Computed values

monoclinic NaNdFeWO6 in P21, No. 4 by r²SCAN+U → C46 2.1 GPa